Simulation summary

- Rh3Se4 (space group P-1): DFT-r2SCAN incompressibility 108 GPa
- InIrCoZr (space group F-43m): DFT-r2SCAN ε1 at 633 nm 15, imaginary dielectric function ε2(633 nm) 12
- ZrScTe4 (space group P2/m): r²SCAN+rVV10 wavelength of the dip in reflectivity 390 nm, reflectivity at the dip wavelength 25 %
- Sr2B2S5 (space group P1): r²SCAN+rVV10 ΔEf -1.3 eV atom⁻¹